Simulation summary

## Rb3RhH6 [Fm-3m, cubic], under 3 GPa pressure
DFT-r2SCAN results
cell parameter a: 8.423 Å
crystallographic density Dx: 4.061 g/cc
average nearest-neighbour interatomic distance: 2.014 Å

## FePt2Ni [P4/mmm], -1.5% biaxial strain in the (001) plane
r2SCAN+SOC results
electronic density of states near the Fermi level (within about 0.2 eV): 0.595 states/eV per atom
max. atomic spin moment ms: 3.417 μ_B
max. abs. orbital moment on a single atom: 0.064 μ_B